Crystal  Symmetry  System  Theory  Remark  Ionization energy [eV]  observed
(100) Na3VO4 surface  I-42m, #121  film thickness 10.0 Å  GGA-PBEsol  -  5.32  -
(010) γ-TeO2 surface  P2_12_12_1, #19  film thickness 7.7 Å  GGA-PBE  -  5.86  -
(001) rock-salt CdS surface  Fm-3m, #225  film thickness 10.8 Å  GGA-PBEsol  -  5.19  CdS (P63mc): ionisation energy = 7.21 eV
C  -  silicon on a lattice site in a sheet, 1 of 32 replaced  GGA-PBEsol  doubtful  4.50  -
Sn4Se5S3  Cm, #8  two-dimensional structure, 1L  HSE06@PBE  doubtful  6.61  -
(110) beta-cristobalite SiO2 surface  I-42d, #122  film thickness 8.9 Å  revPBE+D3(BJ)  -  8.07  SiO2 (amorphous): ionisation energy = 9.4 eV
SnSSe  -  two-dimensional structure  HSEsol  -  6.70  -
HfZrO4  Pc  (010) surface, 5.0 Å film  HSE06@PBE  -  8.40  -